| formula | symmetry | case | method | remark | result |
|---|---|---|---|---|---|
| GaP | - | Au migration by the interstitial mechanism, zinc-blende, charge -1 | RPA+ on HSE06's orbitals | HSE06's gap at that k-point is only 0.35 eV in one structure, and the RPA is unsure at small gaps; HSE06's own value at that k-point differs by 0.38 eV from that with the cell's usual sampling, so the defect's levels disperse or its state differs | E_mig for diffusion in three dimensions 1.16 eV |
| IrZnF6 | R-3 | (0001) surface, 3 F termination above Ir, from the bulk band edges | DFT (r2SCAN) | - | ionisation energy 8.45 eV |
| Cd4Te3Se | P-43m | interstitial Se | r2SCAN+rVV10 with HSE06 band edges | - | number of singly occupied orbitals in the +2 charge state 0.00; number of singly occupied orbitals in the +1 charge state 1; number of singly occupied orbitals in the 0 charge state 0.00 |
| CaSO4·2H2O | C2/c | - | r2SCAN+rVV10 | - | overall nucleus-to-nucleus thickness of the 2D sheet 6.69 angstrom; interlayer distance in the bulk crystal 7.51 angstrom; shortest distance between atoms in adjacent layers 1.83 angstrom |
| Al2SbAs | P-4m2 | Sb vacancy | hybrid DFT (HSE06) | further charges may be stable | (3+/+) CTL above the VBM 0.05 eV; (3+/+) CTL below the CBM 1.33 eV; (+/−) CTL above the VBM 0.64 eV; (+/−) CTL below the CBM 0.74 eV |
| C6H6N4O3Pb | P-1 | S on O's site, site 2i at 0.19 0.34 0.51, in equilibrium with the phases into which the crystal would decompose | r2SCAN+rVV10 with HSE06 band edges | further charges may be stable | defect formation energy at mid-gap 1.57 eV |
| Cs2SO4 | Pnma | O vacancy, site 4c at 0.44 0.25 0.59, in the growth that favours it most | r2SCAN with HSE06 band edges | further charges may be stable; From another starting structure this defect rearranged the whole cell, so a lower form exists, its energies are upper limits, and its levels may be wrong | defect formation energy at mid-gap 0.52 eV |
| B19 AuTi martensite | - | neutral vacancy on the Au sublattice, Au-rich | DFT (r2SCAN) | - | ΔE_f without atomic relaxation 2.49 eV; change in net magnetisation 0.0 Bohr magnetons |
| ZrO2 | - | Pt migration by the interstitial mechanism, monoclinic, charge +2 | DFT (r2SCAN) | this method missed its lab check | [1 0 1] migration barrier 3.71 eV |
| 4H-SiC | P63mc | interstitial Ru, in the growth that favours it most | r2SCAN with HSE06 band edges | - | defect formation energy at mid-gap 8.11 eV |
| ordered In0.75Al1.25O3 | Ia-3d | (110) surface, half a plane of Al termination above O, from the bulk band edges | DFT (r2SCAN) | - | ionisation energy 7.62 eV |
| low-temperature monoclinic Na2B12H12 | - | neutral vacancy on the B sublattice, site 4e at 0.26 0.6 0.43, B-rich | DFT (r2SCAN) | - | defect formation energy 3.88 eV |